Q: What does r2SCAN meta-GGA give for La3Ni2Sn7 (Cmmm, No. 65)?
A: The mean atomic volume is 25.0 Å3/atom.